Computed values

compound	symmetry	case	method	remark	result	experiment
orthorhombic diindium trioxide	Pbca	+3% biaxial strain parallel to (001)	GGA-PBE	-	electron effective mass 0.12 m_e	unstrained In2O3 (cubic, Ia-3): electron mass 0.3 m_e
rhombohedral MgZn4S5	R3m	+3% biaxial strain parallel to (0001)	GGA-PBE	-	volume 21.6 Å³/atom	-
Tl2Pb2CrO6	I4/mmm	-	PBE+rVV10L+U	-	calculated band gap 0.00 eV	-
rhombohedral phosphorus(III) chloride	R-3	external pressure of 1 GPa	LDA	doubtful: it relaxed to a cell whose proportions differ from the given one's by over 8%	hole mass (harmonic mean over directions) 1.548 m_e	-
rhombohedral GaAl6N7	R3m	-1.5% biaxial strain parallel to (0001)	GGA-PBEsol	-	electron effective mass 0.38 m_e	-
cubic Tl2SeBr6	Fm-3m	-	GGA-PBEsol	without LO-TO splitting	highest zone-center phonon 224 cm-1	-
rhombohedral La2FeAlO6	R-3	+1.5% biaxial strain parallel to (0001)	CHGNet 0.3.0 (machine-learned potential)	not the ground state	energy relative to the unstrained cell 4.420 meV/atom; mean in-plane stress, positive in tension 4.129 GPa	-
cubic antiperovskite Ca3NSb	-	fixed Ca3NBi cell	GGA-PBE	-	electron effective mass 0.14 m_e	-